First-principles data

compound  space group  observed  functional  enthalpy of formation [eV atom⁻¹]
ZrNi15Sb4  P4/mmm  -  r2SCAN  -0.1
Ba3PdAs2  Pnma  -  r2SCAN+rVV10  -1.2
Sr4Zn3Ga  Pmm2  -  r2SCAN  -0.3
InAsTe3  P21/m  -  HSE06  -0.2
Cu3SnP7  P2_1/m  -  r2SCAN  -0.2
Cd4Te3S  Pmm2  -  r2SCAN+rVV10  -0.6
monazite-type strontium selenate  -  formation enthalpy -1143 kJ/mol, or -1.974 eV/atom (298 K)  HSE06  -1.7
PrCu3Ga2  Cmmm  -  r2SCAN  -0.4
NaBa3SbO6  R-3c  -  r2SCAN+rVV10  -2.6
Sc2PbN  P6_3/mmc  -  r2SCAN  -1.3
Ge8VAs7Te20  Cm  -  r2SCAN+rVV10  0.0
Bi12NiTa3O28  P1  -  HSEsol  -1.6
Li2ZnSiTe4  I-42m  -  HSE06+D3  -0.6
PbThN  P4/nmm  -  HSE06  -1.3
Ba3Nb5O15  P4/mbm  -  r2SCAN  -3.1
Cu3Sn4  C2/m  -  r2SCAN  0.1
Ca15ZnAl24O52  R3m  -  r2SCAN  -3.2
Co2Ga2Ge  P-3m1  -  r2SCAN+rVV10  -0.2
LaPt3Ga2  P6/mmm  -  r2SCAN  -1.0
Ba2SiTe2Se2  P2_1/m  -  r2SCAN+rVV10  -1.5
LiAg3Au3  P6_3/m  -  r2SCAN  -0.2
Ca2PtO4  P-62m  -  HSE06  -2.0
In2TeSe4  I4/m  -  r2SCAN  -0.5
ZnBeSe2  P-4m2  -  r2SCAN+rVV10  -0.9
Ag8Cd16PtAl7O32  Cm  -  r2SCAN  -1.5
Ca2Mo3O8  P-1  -  r2SCAN+U+rVV10  -2.5
Nb6GaC4  Cmcm  -  r2SCAN  -0.6
Nd2NCl3  Pbcn  -  r2SCAN+rVV10  -2.5
HgTi8Sn7F48  Fm-3m  -  PBE0  -3.1
Co5Ir2  C2/m  -  r2SCAN  0.0
Mn4FeSn3  P-31m  -  r2SCAN  0.1
scheelite-type NaTcO4  I41/a  -  r2SCAN  -1.8